- Co4SiO7 (P63): PBE+U largest local magnetic moment (spin contribution) 2.670 Bohr magnetons